According to Boltzmann equation in r2SCAN+U, ziesite (V2Cu2O7) (remark: without scattering by spins) has a lattice thermal conductivity anisotropy κ_max/κ_min at room temperature (r2SCAN+U, BTE) of 1.82, a lattice thermal conductivity along the least conductive direction at room temperature (BTE, r2SCAN+U) of 1.28 W m-1 K-1 and a r2SCAN+U direction-averaged lattice thermal conductivity κ_L at room temperature of 1.83 W m-1 K-1.
According to Boltzmann equation in r2SCAN+U, VCaO2 (space group R-3m) (remark: without scattering by spins) has a lattice thermal conductivity anisotropy κ_max/κ_min at room temperature (r2SCAN+U, BTE) of 1.23, a lattice thermal conductivity along the least conductive direction at room temperature (BTE, r2SCAN+U) of 26.99 W m-1 K-1 and a r2SCAN+U direction-averaged lattice thermal conductivity κ_L at room temperature of 31.1 W m-1 K-1.